Computed values

With DD-PBE0 on r2SCAN+rVV10 geometries, we obtain for perovskite BaTiO3 with 4 Ca for Ba in 8 formula units (one quasi-random cell, stress-free, space group Pmm2) (remark: not checked against measurements) a calculated energy band gap of 3.55 eV.
With HSE06 on r2SCAN+rVV10 geometries, we obtain for tellurium-doped Hf0.5Zr0.5O2 in the polar Pca2_1 phase, Te on 12.5% of cation sites (zero external stress, single Hf14Zr14Te4O64 SQS cell, concerted ferroelectric switching via tetragonal geometry) (remark: the tetragonal structure is distorted) a calculated energy band gap (at the transition state) of 4.17 eV.
Calculations on perovskite LaAlO3 ((110) film at -2% biaxial strain, space group Imma) with DD-PBE0 on r2SCAN+rVV10 geometries (remark: not checked against measurements) yield a calculated energy band gap of 5.40 eV.
With HSE06 on r2SCAN+rVV10 geometries, we obtain for polar orthorhombic (Pca21) HfO2 (clamped to the polar phase's (101) plane at -3% biaxial strain, in its own lowest orientation) (remark: not checked against measurements) a calculated energy band gap of 6.13 eV.
Calculations on Gd-doped wurtzite Al0.75Sc0.25N with Gd on 2.08% of cation sites (zero stress, one Al35Sc12GdN48 special quasirandom structure (SQS)) with HSE06 on r2SCAN+rVV10 geometries (remark: this method missed its lab check; 4f levels left out) yield a calculated energy band gap (counting any defect levels) of 4.75 eV.
With HSE06 on r2SCAN+rVV10 geometries, we obtain for defect-pyrochlore SrCeO3 (stress-free, space group Cm) (remark: not checked against measurements; the defect-pyrochlore cell is probably only metastable; the defect-pyrochlore cell is partly reconstructed; the defect-pyrochlore cell's phonons weren't tested) a calculated energy band gap of 3.40 eV.
With HSE06 on r2SCAN+rVV10 geometries, we obtain for zinc blende AlN with Hf on 6.25% of the cation sites and compensating vacancies on 2.08% of the cation sites (stress-free, one quasi-random Al44Hf3N48 cell) (remark: this method missed its lab check) a calculated energy band gap (counting any defect levels) of 2.90 eV.
With r2SCAN+rVV10, we obtain for an antiparallel bilayer of GaSe-type AlS on H-MoTe2 in AbA CbbC stacking (sites lettered from the bottom, anions in capitals, strained to a common lattice) (remark: not checked against measurements) a calculated energy band gap of 0.93 eV.
With DFT (LDA), we obtain for TiO2 (rutile) ((001)-oriented film strained by 25% of its lattice mismatch with RhO2, P42/mnm phase) (remark: not checked against measurements) a calculated energy band gap of 1.84 eV.
With DFT-HSE06, we obtain for Sb-doped wurtzite AlN with Sb on 4.17% of cation sites (zero stress, one Al46Sb2N48 special quasirandom structure (SQS)) (remark: this method missed its lab check) a calculated energy band gap (counting any defect levels) of 3.04 eV.
With HSE06 on r2SCAN+rVV10 geometries, we obtain for polar orthorhombic (Pca21) Hf0.5Zr0.5O2 with Sc on 6.25% of the cation sites and compensating vacancies on 1.56% of the O sites (clamped to the polar phase's (111) plane at -3% biaxial strain, in its own lowest orientation, one quasi-random Hf15Zr15Sc2O63 cell) (remark: not checked against measurements) a calculated energy band gap (counting any defect levels) of 5.00 eV.
With r2SCAN+rVV10, we obtain for the polar Pca2₁ phase of ZrO2 with 6.25 cat.% Y and compensating vacancies on 1.56% of O sites (in-plane lattice fixed to the polar phase's (111) plane at +1% biaxial strain, most stable orientation of this phase, one Zr30Y2O63 special quasirandom structure) (remark: not checked against measurements) a calculated energy band gap (counting any defect levels) of 3.77 eV.
With DFT (LDA), we obtain for a 5-layer stack of WSe2 in AbA BaB CbC BaB AbA stacking (stacking notation starts at the bottom, capitals mark anions) (remark: not checked against measurements) a calculated energy band gap of 0.97 eV.
With DFT-HSE06, we obtain for Be-doped m-HfO2 (P21/c), 3.12 cat% Be, with 1.56% compensating O vacancies (zero stress, one Hf31BeO63 special quasirandom structure (SQS)) (remark: not checked against measurements) a calculated energy band gap (counting any defect levels) of 5.45 eV.
With HSE06 on r2SCAN+rVV10 geometries, we obtain for the polar Pca2₁ phase of Hf0.5Zr0.5O2 with 6.25 cat.% Gd and compensating vacancies on 1.56% of O sites ((111)-oriented film at -1% biaxial strain, single Hf15Zr15Gd2O63 special quasirandom structure, lowest unconstrained polarization-switching path found for 32 formula units) (remark: 4f levels left out) a calculated energy band gap (at the transition state) of 5.22 eV.
Calculations on wurtzite GaN with Ca on 33.3% of the cation sites and Ta on 16.7% of the cation sites (stress-free, one quasi-random Ga24Ca16Ta8N48 cell) with DFT-HSE06 (remark: this method missed its lab check) yield a calculated energy band gap (counting any defect levels) of 2.03 eV.
With HSE06 on r2SCAN+rVV10 geometries, we obtain for Y,Ce-codoped polar orthorhombic (Pca2_1) ZrO2 with Y on 6.25% and Ce on 3.12% of the cation sites and compensating vacancies on 1.56% of the O sites (zero external stress, single Zr29Y2CeO63 SQS cell, concerted ferroelectric switching via tetragonal geometry) a calculated energy band gap (at the transition state) of 3.88 eV.
Calculations on wurtzite AlN doped with 8.33% B on the cation sites, with the dopants aligned in continuous columns along the c axis (no external stress, supercell composition Al44B4N48) with DFT-HSE06 (remark: this method missed its lab check) yield a calculated energy band gap (counting any defect levels) of 5.75 eV.
With r2SCAN+rVV10, we obtain for the 180° DW on (010) in o-Hf0.5Zr0.5O2 (Pca21) (with the tetragonal pattern reversed and the polar layers in register, which is locally Pbca, cations ordered in planes that alternate along a) (remark: not checked against measurements) a calculated energy band gap (of a single domain, on the supercell's k-mesh) of 4.62 eV, a calculated energy band gap (with the walls, on the supercell's k-mesh) of 4.52 eV, a VBM shift relative to a single domain of -0.01 eV and a conduction band minimum relative to that of a single domain of -0.11 eV.
Calculations on anatase TiO2 co-doped with 1 Y and 1 P on Ti sites per 8 formula units (lowest-energy arrangement identified, zero stress, space group Cm (No. 8)) with HSE06 on r2SCAN+rVV10 geometries (remark: not checked against measurements; the anatase cell is partly reconstructed) yield a calculated energy band gap of 3.79 eV.
With HSE06 on r2SCAN+rVV10 geometries, we obtain for layered h-AlN (constrained flat) with 16.7% In on the cation sublattice and the dopants successively filling adjacent c-planes (no external stress, supercell composition Al40In8N48) (remark: this method missed its lab check) a calculated energy band gap (counting any defect levels) of 3.66 eV.
With HSE06 on r2SCAN+rVV10 geometries, we obtain for silicon-doped ZrO2 in the polar Pca2_1 phase, Si on 6.25% of cation sites ((001) layer under equibiaxial strain of -2%, one Zr30Si2O64 special quasi-random cell, domain-wall-free polarization reversal through the tetragonal phase) a calculated energy band gap (at the transition state) of 5.55 eV.
Calculations on Y,Ge-codoped polar orthorhombic (Pca2_1) ZrO2 with Y on 6.25% and Ge on 3.12% of the cation sites and compensating vacancies on 1.56% of the O sites (zero external stress, single Zr29Y2GeO63 SQS cell, concerted ferroelectric switching via tetragonal geometry) with HSE06 on r2SCAN+rVV10 geometries yield a calculated energy band gap (at the transition state) of 5.17 eV.
Calculations on wurtzite Al0.75Sc0.25N with La on 16.7% of the cation sites ((0001) film at -2% biaxial strain, one quasi-random Al28Sc12La8N48 cell, uniform polarization reversal through the layered hexagonal structure) with HSE06 on r2SCAN+rVV10 geometries yield a calculated energy band gap (at the transition state) of 2.80 eV.